Calculated properties

ZB indium phosphide, titanium interstitial by r²SCAN+rVV10 => Bader charge of the Ti atom in charge state +3 1.45 e, Bader charge of the Ti atom in charge state +2 1.30 e, Bader charge of the Ti atom in charge state +1 1.09 e
monoclinic gallium oxide, titanium atom occupying a gallium lattice site, on the 4i site with 6 O neighbours at a mean 2.00 Å by r2SCAN meta-GGA => Bader charge of the Ti atom in charge state +1 2.38 e
adsorbate-free rutile-type TiO$_{2}$(110), top Ti atom (originally bonded to 5 O) carrying 1 acnac (the surface has 1 H on its O atoms; acnac = 4-iminopent-2-en-2-olate), 1.15 nm² cell by r²SCAN+rVV10 (remark: a state may be metastable; sensitive to the slab's thickness) => Bader charge on Ti 2.38 e, summed ligand Bader charge -0.48 e, outward displacement of the Ti atom 0.25 Å, shortest surface bond of the Ti atom 1.92 Å, remaining surface coordination of the Ti atom, ligands excluded 5
α-alumina, titanium interstitial by r2SCAN meta-GGA => Bader charge of the Ti atom in charge state 0 0.32 e
sinoite (disilicon dinitride oxide), titanium atom occupying a silicon lattice site by r2SCAN meta-GGA => Bader charge of the Ti atom in charge state 0 2.16 e, Bader charge of the Ti atom in charge state -1 1.88 e, Bader charge of the Ti atom in charge state -2 1.87 e, Bader charge of the Ti atom in charge state -3 1.75 e
B-Ta2O5 (space group C2/c), interstitial Ti by r2SCAN meta-GGA => Bader charge of the Ti atom in charge state +4 2.33 e, Bader charge of the Ti atom in charge state +3 2.09 e
wurtzite aluminum nitride, titanium atom occupying an aluminum lattice site by r2SCAN meta-GGA => Bader charge of the Ti atom in charge state +1 2.06 e, Bader charge of the Ti atom in charge state 0 1.79 e, Bader charge of the Ti atom in charge state -1 1.45 e
BN (space group F-43m), Ti on B's site by r2SCAN meta-GGA => Bader charge of the Ti atom in charge state +1 1.98 e, Bader charge of the Ti atom in charge state 0 1.70 e, Bader charge of the Ti atom in charge state -1 1.37 e
ferroelectric lithium tantalate, titanium interstitial by r2SCAN meta-GGA => Bader charge of the Ti atom in charge state +2 1.87 e